First-principles data

- second intermediate species formed when an aqueous HF2⁻ ion breaks the silicon–germanium bond of the SiGe model compound SiF3-GeH3, 3 further explicit waters, etchant at 1 mol/L, associative path; at this point: adduct: ωB97M-V/SMD//B3LYP-D4 Si-Ge Wiberg bond order (bond to the leaving group) 0.76, intrinsic atomic orbital charge on the central Si 1.75 e, intrinsic atomic orbital charge on the leaving Ge 0.01 e